According to optB88-vdW//rev-vdW-DF2, the reaction Ti(N(CH3)2)* → Ti(CH3NCH2)* + H* on Al-terminated Al3Ti(110) (remark: the same calculation in rev-vdW-DF2 missed its lab check; the program warned about an electronic state; the barrier may be too low, as DFT didn't follow the whole path) has an activation barrier from the adsorbed reactant of 0.59 eV. At the optB88-vdW//rev-vdW-DF2 level, the elementary step Ru(C2H5)Cl(CO)3* + * → RuCl(CO)3* + C2H5* on Ru(0001) (remark: the same calculation in rev-vdW-DF2 missed its lab check; a ligand is bound by another atom than usual; only an estimate, as no saddle converged) shows an activation barrier from the adsorbed reactant of 1.42 eV. At the rev-vdW-DF2 level, the reaction Mo(CH2CHCH2)Cp(CO)2* → MoCp(CO)2* + CH2CHCH2* on Mo(110) (remark: this method missed its lab check; it probably has a faster way to split; only an estimate, as no saddle converged) shows an activation barrier from the adsorbed reactant of 0.14 eV and an energy of the transition state relative to the gas-phase reactant of -5.04 eV. According to optB88-vdW//rev-vdW-DF2, HCN(ads) → CH(ads) + N(ads) on the Ir(111) surface (remark: the same calculation in rev-vdW-DF2 missed its lab check) has an activation barrier from the adsorbed reactant of 0.93 eV and an energy of the transition state relative to the gas-phase reactant of -0.34 eV. According to optB88-vdW//rev-vdW-DF2, splitting of chemisorbed SiF4 into adsorbed SiF3 and a fluorine adatom on Si-terminated Mo3Si(110) (remark: the same calculation in rev-vdW-DF2 missed its lab check) has an activation barrier from the adsorbed reactant of 0.66 eV and an energy of the transition state relative to the gas-phase reactant of 0.37 eV. At the rev-vdW-DF2 level, OOH(ads) → OH(ads) + O(ads) on the Cu(111) surface (remark: this method missed its lab check) shows an activation barrier from the adsorbed reactant of 0.01 eV. According to optB88-vdW//rev-vdW-DF2, *CH3Cl → *CH3 + *Cl on theta-CuAl2(001) (Al-terminated) (remark: the same calculation in rev-vdW-DF2 missed its lab check) has an activation barrier from the adsorbed reactant of 0.39 eV and an energy of the transition state relative to the gas-phase reactant of 0.03 eV. At the r²SCAN+rVV10//rev-vdW-DF2 level, the reaction Ni(CH2CHCH2)(Cp)* → Ni(cyclo[CCHCHCHCH])(CH2CHCH2)* + H* on Al/Ni-terminated NiAl(110) precovered with 3.2 I per nm² (0.94 nm² cell) (remark: the same calculation in rev-vdW-DF2 missed its lab check on clean surfaces' barriers) shows an activation barrier from the adsorbed reactant of 0.80 eV, an energy of the transition state relative to the gas-phase reactant of 0.10 eV and an energy of the transition state less that on the clean surface, both relative to the gas of 0.08 eV.